Simulation summary

[r²SCAN] Ti6Sn2B (Fm-3m): density = 5.87 g/cm³, energy above competing phases = 49 meV/atom, cohesive energy = 4.97 eV/atom, states at Fermi level = 0.92 per eV per atom
[r²SCAN] Hf5CO8 (P-3m1): density = 11.02 g/cm³, energy above competing phases = 129 meV/atom, cohesive energy = 7.72 eV/atom
[r2SCAN+rVV10] CdInPTe (R3m): density = 5.42 g/cm³, energy above competing phases = 67 meV/atom, cohesive energy = 2.87 eV/atom
[r²SCAN] Ti3Hg4B4 (P-3m1): density = 10.59 g/cm³, cohesive energy = 4.28 eV/atom, states at Fermi level = 0.436 per eV per atom